TaW3N4 (Amm2) (+1% biaxial strain in the (001) plane) was studied in PET-OMAD-S (machine-learned potential), where its V/N equals 10.4 Å³/atom.
CdCuO2 (#123) was studied in GGA-PBE, where its V/N equals 11.9 Å³/atom.